Computed values

[transition-state theory on ωB97M-V//r2SCAN+rVV10] methylated a-SiO2 (SiOCH model) with 2.8 Si-CH3 and 1.4 OH per nm², reaction EtSH → SEt* + H* (by S-H scission, opening one of the surface's Si-O bonds; EtSH = ethanethiol), in-plane cell area 1.45 nm², pressure of the gas 10 Pa (remark: r2SCAN+rVV10 missed its lab check on sticking probabilities; one patch of a glass that a learned potential made; the product can fall back, so it assumes a further step that takes 1 s; the slab may have a lower form): log10 of the net rate per site in s⁻¹, ignoring competing reactions (150 °C) = -13.1, log10 of the net rate per site in s⁻¹, ignoring competing reactions (250 °C) = -11.6, log10 of the net rate per site in s⁻¹, ignoring competing reactions (350 °C) = -11.8, log10 of the net rate per site in s⁻¹, ignoring competing reactions (450 °C) = -12.0